First-principles data

kesterite Cu2ZnSiS4 in I-4, Ni on Cu's site | the study of a defect (r²SCAN, along one configuration coordinate) | RT width of the acceptor PL band: 0.26 eV | total Huang-Rhys (HR) factor of the defect centre: 6.5
Mg4TeSe3 in I-42m, Li on Mg's site | the study of a defect (r²SCAN+rVV10, along one configuration coordinate) | RT width of the acceptor PL band: 0.44 eV | total Huang-Rhys (HR) factor of the defect centre: 23.5
ZnBeSe2 in Pna21, Se-site As (As_Se) | the study of a defect (r²SCAN, along one configuration coordinate) | RT width of the acceptor PL band: 0.35 eV | total Huang-Rhys (HR) factor of the defect centre: 9.9
Cs2HfS4 in Pbca, P on S's site | the study of a defect (r²SCAN+rVV10, along one configuration coordinate) | RT width of the acceptor PL band: 0.39 eV | total Huang-Rhys (HR) factor of the defect centre: 15.8
beta-copper monoiodide in P-3m1, I-site Te (Te_I) | the study of a defect (r²SCAN+rVV10, along one configuration coordinate) | RT width of the acceptor PL band: 0.20 eV
CuMg7Zn8Be15AlTe32 in P-42m, Be-site Li (Li_Be) | the study of a defect (r²SCAN, along one configuration coordinate) | RT width of the acceptor PL band: 0.23 eV | total Huang-Rhys (HR) factor of the defect centre: 3.5
NaAgBeSiS4 in I-4, S-site P (P_S) | the study of a defect (r²SCAN, along one configuration coordinate) | RT width of the acceptor PL band: 0.38 eV | total Huang-Rhys (HR) factor of the defect centre: 8.7
germanium disulphide (GeS2) in I213, S-site P (P_S) | the study of a defect (r²SCAN+rVV10, along one configuration coordinate) | RT width of the acceptor PL band: 0.35 eV | total Huang-Rhys (HR) factor of the defect centre: 9.4
silicon(IV) selenide (SiSe2) in I-42d, Se-site As (As_Se) | the study of a defect (r²SCAN, along one configuration coordinate) | RT width of the acceptor PL band: 0.38 eV | total Huang-Rhys (HR) factor of the defect centre: 8.8
Li6Cu4MgZn4Si5S20 in I-4, Cu-site Ni (Ni_Cu) | the study of a defect (r²SCAN, along one configuration coordinate) | RT width of the acceptor PL band: 0.31 eV | total Huang-Rhys (HR) factor of the defect centre: 6.8
LiMg2CdAlS5 in C2, Cd-site Ag (Ag_Cd) | the study of a defect (r²SCAN+rVV10, along one configuration coordinate) | RT width of the acceptor PL band: 0.37 eV | total Huang-Rhys (HR) factor of the defect centre: 9.4
Pb3LaRhTi3O12 in R3, Ti-site Al (Al_Ti) | r2SCAN | RT width of the acceptor PL band: 0.46 eV